First-principles data

Q: What does r2SCAN with HSE06's shift give for In0.2Ge0.05Sb0.45S0.3 glass (remark: a learned potential made the glass)?
A: The n(1550 nm) is 4.806.

Q: What does r2SCAN with HSE06's shift give for As0.22Sb0.05Se0.73 glass (remark: a learned potential made the glass)?
A: The n(1550 nm) is 2.887.

Q: What does r2SCAN with HSE06's shift give for Ga0.25Ge0.1Te0.05Se0.6 glass (remark: a learned potential made the glass)?
A: The n(1550 nm) is 2.542.

Q: What does r2SCAN with HSE06's shift give for amorphous Sb40As20Sn10Te30 (remark: a learned potential made the glass)?
A: The n(1550 nm) is 5.727.

Task: estimate the r2SCAN with HSE06's shift result for amorphous Ge27Se41Te20S12 (remark: a learned potential made the glass).
Answer: n(1550 nm) 2.693

Q: What does r2SCAN with HSE06's shift give for amorphous Ge35Sb32Te33 (remark: a learned potential made the glass)?
A: The n(1550 nm) is 5.384.

Task: estimate the r2SCAN with HSE06's shift result for As0.22Se0.49S0.29 glass (remark: a learned potential made the glass).
Answer: n(1550 nm) 2.566

Q: What does r2SCAN with HSE06's shift give for Si0.14Sb0.28Se0.58 glass (remark: a learned potential made the glass)?
A: The n(1550 nm) is 2.896.

Q: What does r2SCAN with HSE06's shift give for Ge0.37Se0.63 glass (remark: a learned potential made the glass)?
A: The n(1550 nm) is 2.661.

Q: What does r2SCAN with HSE06's shift give for Sb0.6Te0.17S0.23 glass (remark: a learned potential made the glass)?
A: The n(1550 nm) is 4.782.

Task: estimate the r2SCAN with HSE06's shift result for Si0.05Se0.58S0.37 glass (remark: a learned potential made the glass).
Answer: n(1550 nm) 2.342

Task: estimate the r2SCAN with HSE06's shift result for Ge0.21Te0.7Se0.09 glass (remark: a learned potential made the glass).
Answer: n(1550 nm) 4.238

Q: What does r2SCAN with HSE06's shift give for As–Te–Se glass (10 at.% As, 10 at.% Te and 80 at.% Se) (remark: a learned potential made the glass)?
A: The n(1550 nm) is 2.971.

Task: estimate the r2SCAN with HSE06's shift result for amorphous Ge27As15S30Te28 (remark: a learned potential made the glass).
Answer: n(1550 nm) 3.310

Task: estimate the r2SCAN with HSE06's shift result for Ge0.29Si0.2Te0.27Se0.24 glass (remark: a learned potential made the glass).
Answer: n(1550 nm) 3.407

Task: estimate the r2SCAN with HSE06's shift result for Ge0.2Te0.32Se0.24S0.24 glass (remark: a learned potential made the glass).
Answer: n(1550 nm) 2.860